Computed values

- tetragonal Al3Cu4 (I4/mmm, #139): MACE-MPA-0 (machine-learned potential) lowest Γ-point phonon frequency excluding acoustic modes (imaginary reported as negative) 100.5 cm^-1
- hexagonal La3Ag3Si2Ge (P-62m, #189): PET-OMat-S (machine-learned potential) lowest Γ-point phonon frequency excluding acoustic modes (imaginary reported as negative) 74.76 cm^-1
- orthorhombic Ti3NbSiC2 (Cmcm, #63): GGA-PBEsol lowest Γ-point phonon frequency excluding acoustic modes (imaginary reported as negative) 110.2 cm^-1
- orthorhombic V3C (Pnma, #62): GGA-PBEsol lowest Γ-point phonon frequency excluding acoustic modes (imaginary reported as negative) 145.2 cm^-1
- orthorhombic CdRu2P (Cmcm, #63): MACE-MPA-0 (machine-learned potential) (remark: doubtful: it relaxed to a cell whose proportions differ from the given one's by over 8%) lowest Γ-point phonon frequency excluding acoustic modes (imaginary reported as negative) 86.56 cm^-1
- rock-salt YN (Fm-3m, #225), (110) in-plane biaxial strain of +0.8%: MACE-MPA-0+D3(BJ) (machine-learned potential) lowest Γ-point phonon frequency excluding acoustic modes (imaginary reported as negative) 195.2 cm^-1
- trigonal Y3Cu3SeS5 (P31m, #157): PET-OMat-S (machine-learned potential) lowest Γ-point phonon frequency excluding acoustic modes (imaginary reported as negative) 76.17 cm^-1
- rhombohedral FePd (R-3m, #166): MEAM (force field) lowest Γ-point phonon frequency excluding acoustic modes (imaginary reported as negative) 90.82 cm^-1